First-principles data

Be3WN4 [No. 186] / r2SCAN+rVV10 / energy of formation -1.02 eV per atom